Calculated properties

With LAK, we obtain for CrFeF6 (R-3) (remark: not the ground state; doubtful: it includes the strain energy of another functional's geometry) an energy of mixing from CrF3 and FeF3 in the R-3c structure of -6.371 meV/atom.